Relaxed structures from a DFT study of Si on Ga's site at the P core of the 30° Shockley partial in GaP (F-43m)

They can include metastable forms and reference structures, such as a clean host or a free molecule. Learned potentials proposed many of the starting structures, and made any amorphous part.

The defect in the dipole's cell (Ga287P288Si, charge -1), relaxed in r2SCAN:
576
Lattice="20.6184 -18.908 0.9328 19.5518 18.908 -0.8187 0 0 15.4207" pbc="T T T"
P 12.019 9.043 -0.342
Ga 27.651 9.847 -0.28
P 16.532 5.89 -0.174
Ga 25.451 6.692 -0.196
P 18.745 9.034 -0.154
P 25.431 9.06 -0.201
Ga 14.261 9.823 -0.222
P 14.288 12.19 -0.195
P 21.074 2.748 -0.066
Ga 16.581 3.528 -0.11
Ga 23.29 3.538 -0.091
P 23.233 5.901 -0.144
Ga 18.762 6.673 -0.142
Ga 20.972 9.822 -0.149
P 20.985 12.182 -0.114
Ga 16.53 12.971 -0.122
Ga 23.206 12.981 -0.144
P 23.239 15.335 -0.068
Ga 14.515 0.372 0.036
Ga 21.181 0.388 0.045
P 16.591 15.331 -0.037
Ga 18.833 16.133 -0.01
P 12.325 -0.429 0.108
Ga 25.828 -2.749 0.231
Ga 12.451 -2.779 0.253
P 28.169 -6.676 0.391
Si 10.292 -5.925 0.431
P 10.257 -3.67 0.424
P 30.425 -3.451 0.39
Ga 30.408 -5.84 0.483
P 8.143 -6.684 0.563
Ga 5.902 -2.752 0.702
Ga 32.692 -2.703 0.829
P 6.018 -0.398 0.871
Ga 3.843 0.399 0.911
P 39.625 -0.407 1.078
Ga 37.429 0.396 1.129
P 32.864 -0.356 1.232
P 4.076 2.76 1.163
Ga 6.356 3.506 1.244
P 6.395 5.884 1.332
Ga 33.164 3.602 1.444
P 33.202 5.954 1.478
Ga 8.647 6.649 1.501
P 10.974 2.68 1.641
P 30.952 2.888 1.61
Ga 28.759 6.731 1.609
P 28.74 9.082 1.634
Ga 10.895 9.855 1.561
Ga 13.192 3.514 1.736
P 13.16 5.883 1.661
P 26.56 5.907 1.723
Ga 15.395 6.672 1.739
P 15.388 9.037 1.718
Ga 24.306 9.821 1.739
P 9.09 -0.575 1.782
P 17.72 2.747 1.839
P 24.406 2.749 1.839
Ga 19.943 3.529 1.849
Ga 26.614 3.542 1.776
P 19.886 5.889 1.792
Ga 22.109 6.675 1.784
P 22.086 9.034 1.774
Ga 17.623 9.821 1.77
P 17.644 12.184 1.806
P 24.317 12.175 1.76
Ga 19.876 12.975 1.823
P 28.886 -0.393 1.882
Ga 24.535 0.388 1.936
P 19.927 15.335 1.906
Ga 22.159 16.141 1.886
P 15.618 -0.394 2.005
P 22.324 -0.404 1.971
Ga 11.163 0.33 2.027
Ga 17.834 0.39 1.976
P 18.009 -16.142 2.126
Ga 20.236 -15.347 2.097
P 20.234 -3.544 2.104
Ga 22.458 -2.761 2.109
Ga 15.76 -2.746 2.119
P 20.299 -12.984 2.17
Ga 15.867 -12.182 2.222
Ga 22.534 -12.201 2.184
P 15.871 -9.825 2.242
P 22.552 -9.837 2.207
Ga 18.093 -9.043 2.202
P 18.066 -6.685 2.183
P 24.78 -6.696 2.222
Ga 13.609 -5.88 2.228
Ga 20.292 -5.902 2.172
P 13.547 -3.534 2.2
P 26.973 -3.539 2.199
Ga 29.205 -2.712 2.24
Ga 30.937 0.628 2.242
Ga 11.401 -9.052 2.333
Ga 24.792 -9.061 2.252
P 11.354 -6.66 2.306
Ga 27.016 -5.902 2.291
P 29.282 -9.872 2.395
P 31.534 -6.67 2.445
Ga 9.149 -2.775 2.392
Ga 6.973 -5.921 2.54
P 6.964 -3.596 2.596
Ga 33.786 -5.913 2.655
P 33.837 -3.549 2.739
Ga 36.103 -2.778 2.831
Ga 7.262 0.352 2.822
P 2.759 -0.4 2.853
Ga 0.555 0.399 2.916
P 36.33 -0.418 3.037
Ga 34.14 0.361 3.131
P 7.486 2.708 3.191
P 34.247 2.753 3.328
Ga 32.09 6.742 3.411
Ga 9.764 3.436 3.485
Ga 29.885 3.699 3.547
P 9.774 5.832 3.467
P 29.857 6.025 3.538
P 12.017 9.041 3.515
Ga 12.01 6.657 3.562
Ga 14.258 9.825 3.634
Ga 27.629 9.836 3.586
P 14.35 2.737 3.703
P 27.727 2.76 3.696
Ga 16.581 3.527 3.748
P 16.529 5.888 3.682
P 23.229 5.891 3.709
Ga 18.76 6.672 3.713
Ga 25.445 6.683 3.658
P 18.744 9.033 3.7
P 25.416 9.04 3.656
Ga 20.972 9.821 3.706
P 14.281 12.195 3.662
P 20.989 12.182 3.738
Ga 16.525 12.972 3.736
Ga 23.216 12.977 3.712
Ga 27.801 0.374 3.825
P 21.074 2.743 3.784
Ga 23.287 3.531 3.761
P 16.578 15.334 3.827
P 23.246 15.336 3.795
Ga 18.82 16.134 3.847
P 18.993 -0.401 3.896
P 25.607 -0.406 3.901
Ga 14.474 0.383 3.93
Ga 21.202 0.385 3.884
P 21.338 -16.139 4.017
Ga 23.585 -15.351 4.027
P 16.892 -3.544 4.041
Ga 19.108 -2.757 4.017
P 12.25 -0.411 4.032
Ga 16.904 -15.35 4.069
P 16.963 -12.984 4.134
P 23.647 -12.986 4.113
Ga 19.188 -12.198 4.104
P 19.201 -9.834 4.127
Ga 21.432 -9.052 4.13
P 14.712 -6.688 4.149
P 21.412 -6.691 4.107
Ga 16.938 -5.899 4.101
Ga 23.645 -5.913 4.134
P 23.59 -3.553 4.058
Ga 12.432 -2.755 4.14
Ga 25.818 -2.758 4.092
Ga 25.895 -12.213 4.179
P 12.533 -9.811 4.241
P 25.919 -9.841 4.194
Ga 14.756 -9.041 4.173
P 28.172 -6.672 4.245
P 30.439 -3.447 4.24
Ga 28.163 -9.054 4.296
Ga 10.246 -5.879 4.32
Ga 30.413 -5.837 4.335
P 10.226 -3.526 4.343
P 8.063 -6.723 4.438
Ga 5.918 -2.778 4.571
Ga 32.728 -2.734 4.671
P 6.111 -0.418 4.738
Ga 31.003 0.626 4.722
Ga 3.902 0.398 4.79
P 39.587 -0.405 4.935
Ga 37.384 0.398 5.004
P 4.082 2.763 5.022
P 33.05 -0.411 5.076
Ga 6.347 3.531 5.096
P 6.393 5.899 5.186
Ga 33.182 3.615 5.271
P 33.204 5.966 5.319
P 30.986 2.873 5.425
Ga 8.646 6.655 5.356
Ga 10.895 9.857 5.416
P 10.938 2.666 5.509
P 13.15 5.87 5.519
Ga 28.752 6.737 5.492
P 28.742 9.079 5.497
Ga 13.186 3.496 5.597
Ga 26.605 3.543 5.612
P 19.888 5.889 5.646
P 26.555 5.905 5.579
Ga 15.39 6.664 5.594
Ga 22.109 6.671 5.637
P 15.384 9.031 5.572
P 22.08 9.029 5.63
Ga 17.621 9.815 5.624
Ga 24.299 9.813 5.596
P 24.292 12.166 5.632
P 29.061 -0.342 5.728
P 17.732 2.747 5.69
P 24.399 2.746 5.694
Ga 19.952 3.53 5.702
P 17.643 12.178 5.657
Ga 19.875 12.971 5.675
Ga 22.146 16.138 5.741
P 15.686 -0.405 5.822
P 22.303 -0.408 5.835
Ga 17.883 0.391 5.809
Ga 24.504 0.386 5.813
P 19.92 15.331 5.756
P 17.998 -16.14 5.984
Ga 20.229 -15.346 5.954
P 20.294 -12.982 6.026
Ga 22.53 -12.197 6.039
P 18.057 -6.685 6.032
Ga 20.284 -5.904 6.024
P 13.583 -3.568 6.032
P 20.23 -3.547 5.958
Ga 15.783 -2.76 5.965
Ga 22.453 -2.765 5.965
Ga 11.17 0.349 6.026
Ga 15.868 -12.177 6.072
P 15.866 -9.821 6.093
P 22.551 -9.833 6.063
Ga 24.792 -9.055 6.111
Ga 18.089 -9.042 6.056
P 24.785 -6.688 6.079
Ga 13.617 -5.918 6.094
Ga 27.025 -5.89 6.146
P 26.994 -3.521 6.052
Ga 29.232 -2.679 6.089
Ga 11.419 -9.08 6.19
P 11.414 -6.74 6.171
P 29.282 -9.868 6.251
P 31.531 -6.668 6.302
Ga 6.951 -5.959 6.393
Ga 9.161 -2.882 6.382
Ga 33.782 -5.91 6.519
P 6.95 -3.62 6.476
P 33.824 -3.545 6.615
Ga 36.084 -2.764 6.695
P 2.739 -0.4 6.685
Ga 0.545 0.402 6.746
Ga 7.069 0.392 6.755
P 36.257 -0.398 6.923
Ga 34.05 0.427 7.047
P 7.459 2.728 7.046
P 9.16 -0.6 7.086
P 34.229 2.796 7.192
P 9.767 5.838 7.324
Ga 32.091 6.716 7.272
Ga 9.759 3.448 7.361
Ga 29.89 3.59 7.383
P 29.873 5.948 7.384
Ga 12.009 6.659 7.42
P 12.016 9.041 7.369
Ga 27.62 9.834 7.437
P 27.707 2.771 7.542
P 16.535 5.895 7.536
Ga 25.44 6.674 7.514
P 25.413 9.03 7.511
Ga 14.26 9.821 7.489
P 14.287 12.188 7.514
Ga 27.875 0.418 7.62
P 14.376 2.738 7.553
P 21.075 2.742 7.642
Ga 16.598 3.536 7.598
Ga 23.288 3.53 7.618
P 23.224 5.889 7.566
Ga 18.765 6.675 7.568
P 18.742 9.034 7.556
Ga 20.968 9.818 7.562
P 20.972 12.177 7.599
Ga 16.529 12.969 7.587
Ga 23.192 12.968 7.574
P 25.662 -0.395 7.73
Ga 14.628 0.391 7.749
Ga 21.194 0.384 7.749
P 16.583 15.33 7.671
P 23.215 15.323 7.652
Ga 18.822 16.132 7.7
P 12.474 -0.446 7.83
P 18.989 -0.401 7.76
P 21.336 -16.138 7.87
Ga 16.9 -15.341 7.929
Ga 23.581 -15.348 7.886
P 16.899 -3.548 7.899
P 23.595 -3.546 7.912
Ga 19.111 -2.758 7.875
Ga 25.825 -2.75 7.94
P 16.957 -12.976 7.991
P 23.644 -12.984 7.966
Ga 19.184 -12.193 7.96
Ga 25.894 -12.218 8.042
P 19.198 -9.83 7.983
Ga 14.752 -9.052 8.033
Ga 21.429 -9.049 7.985
P 14.73 -6.698 8.018
P 21.408 -6.687 7.962
Ga 16.946 -5.905 7.964
Ga 23.644 -5.908 7.989
Ga 12.496 -2.808 7.974
P 12.535 -9.842 8.108
P 25.918 -9.845 8.053
P 28.168 -6.673 8.102
P 30.424 -3.45 8.1
Ga 28.161 -9.055 8.153
Ga 10.319 -6.055 8.151
Ga 30.408 -5.838 8.193
P 10.351 -3.748 8.162
P 8.074 -6.736 8.287
Ga 5.871 -2.778 8.427
Ga 32.693 -2.701 8.538
P 5.919 -0.413 8.617
Ga 3.765 0.413 8.667
P 39.606 -0.407 8.775
Ga 37.415 0.399 8.831
P 32.865 -0.353 8.94
P 4.06 2.766 8.886
Ga 6.343 3.514 8.977
P 6.39 5.887 9.051
Ga 33.161 3.609 9.156
P 33.196 5.962 9.194
Ga 8.643 6.651 9.221
P 10.991 2.686 9.345
P 30.95 2.888 9.32
Ga 28.756 6.725 9.319
P 28.746 9.069 9.338
Ga 10.894 9.855 9.272
P 9.224 -0.613 9.369
Ga 13.216 3.521 9.446
P 13.165 5.887 9.371
P 26.558 5.899 9.433
Ga 15.401 6.675 9.45
P 15.388 9.039 9.429
Ga 24.302 9.819 9.447
P 17.734 2.749 9.547
Ga 26.613 3.537 9.487
P 19.889 5.891 9.502
Ga 22.111 6.674 9.494
P 22.083 9.032 9.485
Ga 17.623 9.821 9.482
P 17.64 12.182 9.518
P 24.303 12.173 9.481
Ga 19.871 12.971 9.539
P 28.884 -0.392 9.594
Ga 24.534 0.386 9.649
P 24.405 2.745 9.55
Ga 19.952 3.533 9.558
P 19.908 15.33 9.618
Ga 22.133 16.135 9.603
P 15.699 -0.403 9.706
P 22.323 -0.405 9.685
Ga 11.325 0.357 9.7
Ga 17.891 0.393 9.683
P 18.002 -16.139 9.835
Ga 20.229 -15.343 9.808
P 20.234 -3.544 9.816
Ga 15.794 -2.76 9.825
Ga 22.458 -2.762 9.82
P 20.293 -12.981 9.879
Ga 15.862 -12.179 9.935
Ga 22.529 -12.198 9.896
P 22.548 -9.835 9.917
Ga 18.087 -9.043 9.915
P 18.058 -6.685 9.899
P 24.777 -6.694 9.934
Ga 20.286 -5.903 9.884
P 13.598 -3.574 9.902
P 26.971 -3.538 9.91
P 15.864 -9.823 9.957
Ga 24.789 -9.06 9.968
Ga 13.622 -5.925 9.956
Ga 27.014 -5.901 10.003
Ga 9.211 -2.899 10.033
Ga 29.204 -2.712 9.951
Ga 30.937 0.628 9.953
P 29.28 -9.871 10.107
Ga 11.427 -9.101 10.063
P 11.429 -6.768 10.084
P 31.533 -6.67 10.155
Ga 6.962 -5.939 10.226
P 6.981 -3.596 10.301
Ga 33.785 -5.913 10.364
P 33.835 -3.549 10.448
Ga 36.1 -2.778 10.542
Ga 7.226 0.331 10.492
P 2.677 -0.406 10.57
Ga 0.498 0.404 10.625
P 36.327 -0.418 10.746
Ga 34.138 0.362 10.841
P 7.515 2.68 10.889
P 34.244 2.755 11.039
Ga 32.092 6.736 11.146
Ga 9.795 3.428 11.214
P 9.779 5.827 11.174
P 29.857 6.021 11.25
P 12.017 9.041 11.225
Ga 29.885 3.696 11.259
Ga 12.013 6.659 11.274
Ga 14.258 9.826 11.345
Ga 27.628 9.833 11.279
P 14.37 2.743 11.41
P 27.726 2.758 11.409
P 16.536 5.894 11.392
P 23.23 5.891 11.42
Ga 18.766 6.676 11.424
Ga 25.445 6.681 11.366
P 18.747 9.036 11.411
P 25.417 9.038 11.363
Ga 20.974 9.823 11.418
P 14.279 12.195 11.373
Ga 16.522 12.972 11.448
Ga 23.216 12.979 11.429
Ga 27.8 0.373 11.538
P 21.075 2.744 11.497
Ga 16.594 3.534 11.455
Ga 23.287 3.531 11.472
P 20.99 12.182 11.455
P 16.573 15.333 11.538
P 23.245 15.333 11.496
P 19 -0.4 11.624
P 25.605 -0.406 11.615
Ga 14.549 0.387 11.598
Ga 21.207 0.386 11.604
Ga 18.812 16.133 11.562
P 21.325 -16.137 11.729
Ga 19.114 -2.757 11.735
P 12.363 -0.42 11.672
Ga 16.901 -15.348 11.781
Ga 23.574 -15.345 11.751
P 16.961 -12.982 11.846
P 23.641 -12.982 11.825
Ga 19.185 -12.196 11.816
P 19.199 -9.833 11.84
Ga 21.429 -9.051 11.842
P 21.41 -6.689 11.819
Ga 16.943 -5.9 11.83
Ga 23.644 -5.911 11.847
P 23.588 -3.551 11.772
P 16.9 -3.545 11.763
Ga 12.463 -2.774 11.805
Ga 25.817 -2.757 11.805
Ga 25.894 -12.221 11.904
P 25.919 -9.847 11.908
Ga 14.757 -9.045 11.898
P 14.718 -6.692 11.893
P 12.537 -9.821 11.992
Ga 28.162 -9.055 12.01
P 28.171 -6.673 11.956
Ga 10.282 -5.949 11.986
Ga 30.412 -5.838 12.046
P 10.289 -3.624 11.974
P 30.438 -3.447 11.951
P 8.073 -6.728 12.128
Ga 5.908 -2.749 12.262
Ga 32.728 -2.735 12.382
P 6.031 -0.398 12.417
Ga 31.004 0.624 12.435
Ga 3.849 0.394 12.474
P 39.568 -0.406 12.656
Ga 37.372 0.397 12.72
P 4.08 2.755 12.729
P 33.053 -0.413 12.788
Ga 6.368 3.477 12.82
P 6.401 5.864 12.896
Ga 33.184 3.608 12.989
P 33.209 5.958 13.045
P 30.986 2.871 13.137
Ga 8.649 6.644 13.068
Ga 10.894 9.855 13.126
P 9.084 -0.579 13.243
P 10.98 2.675 13.209
P 13.162 5.882 13.227
Ga 28.754 6.733 13.201
P 28.739 9.08 13.2
Ga 13.199 3.512 13.303
Ga 26.605 3.545 13.324
P 26.555 5.908 13.289
Ga 15.397 6.672 13.304
Ga 22.113 6.676 13.348
P 15.389 9.037 13.282
P 22.088 9.035 13.341
Ga 17.624 9.819 13.336
Ga 24.308 9.823 13.301
P 24.324 12.176 13.345
P 29.062 -0.342 13.44
P 17.729 2.749 13.404
P 24.399 2.748 13.407
Ga 19.95 3.532 13.415
P 19.891 5.892 13.358
P 17.644 12.18 13.369
Ga 19.876 12.973 13.388
Ga 22.153 16.14 13.445
P 15.662 -0.398 13.55
Ga 17.866 0.393 13.531
Ga 24.503 0.388 13.529
P 19.924 15.332 13.466
P 22.301 -0.406 13.555
Ga 11.163 0.319 13.576
P 17.993 -16.141 13.695
Ga 20.223 -15.345 13.667
P 20.293 -12.982 13.737
Ga 20.29 -5.902 13.74
P 13.57 -3.546 13.746
P 20.23 -3.544 13.678
Ga 15.778 -2.751 13.678
Ga 22.453 -2.762 13.68
Ga 15.871 -12.179 13.789
Ga 22.528 -12.196 13.753
P 15.871 -9.822 13.814
P 22.552 -9.832 13.773
Ga 24.793 -9.055 13.822
Ga 18.093 -9.042 13.773
P 18.065 -6.684 13.755
P 24.786 -6.688 13.789
Ga 13.618 -5.889 13.829
P 26.995 -3.522 13.763
Ga 29.233 -2.68 13.8
Ga 11.407 -9.074 13.936
Ga 27.025 -5.89 13.856
Ga 9.164 -2.786 13.898
P 29.282 -9.876 13.96
P 11.368 -6.696 13.975
P 31.53 -6.67 14.012
Ga 6.979 -5.915 14.065
Ga 33.781 -5.911 14.23
P 6.972 -3.589 14.159
P 33.824 -3.546 14.327
Ga 36.085 -2.766 14.409
P 2.731 -0.402 14.392
Ga 7.295 0.317 14.422
Ga 0.543 0.402 14.461
P 36.26 -0.402 14.644
Ga 34.053 0.42 14.763
P 7.506 2.688 14.765
P 34.233 2.787 14.905
P 9.778 5.833 15.03
Ga 32.091 6.719 14.99
Ga 9.778 3.436 15.063
Ga 29.892 3.591 15.094
P 29.873 5.952 15.096
Ga 12.012 6.661 15.127
Ga 27.877 0.419 15.331
P 14.357 2.732 15.265
P 27.708 2.774 15.253
P 25.665 -0.394 15.441
P 18.969 -0.397 15.484
P 21.338 -16.139 15.577
Ga 23.587 -15.35 15.592
Ga 16.903 -15.346 15.643
P 16.883 -3.538 15.619
P 23.597 -3.546 15.623
Ga 19.101 -2.753 15.591
P 16.963 -12.981 15.703
P 23.647 -12.986 15.675
Ga 19.188 -12.196 15.673
Ga 25.9 -12.227 15.744
P 19.204 -9.833 15.695
Ga 14.757 -9.045 15.748
Ga 21.434 -9.05 15.697
P 14.729 -6.687 15.736
P 21.416 -6.688 15.674
Ga 16.951 -5.894 15.679
Ga 23.649 -5.907 15.699
P 25.921 -9.851 15.758
P 12.537 -9.83 15.834
Ga 28.163 -9.058 15.861
